Calculated properties

Task: estimate the DFT (PBE) result for Tb<sub>3</sub>Fe<sub>7</sub>C<sub>2</sub> [P6<sub>3</sub>/mmc].
Answer: volume 13.4 Å³/atom